Computed values

| formula | symmetry | functional | result |
|---|---|---|---|
| La₂Zn | I4/mmm | r2SCAN meta-GGA | ρλ along the worst axis 22.2 ×10⁻¹⁶ Ω m²; charge-current spin polarization P_j 5 % |
| Ca₂Pt₃Sn₅ | Cmc2₁ | r2SCAN meta-GGA | ρλ along the worst axis 83.4 ×10⁻¹⁶ Ω m² |